the 2D heterojunction of monolayer GaSe and polar α-In2Se3-structured monolayer In2Te3 (cells: 2×2 on √3×√3, twist: 30°, polar layer: strained to match, dipole toward GaSe, fourfold side at the interface) was studied in rev-vdW-DF2 with spin-orbit coupling (remark: not checked against measurements), where its lowest conduction-band energy of GaSe referred to the vacuum on the polar-layer side of the heterostructure equals -4.694 eV.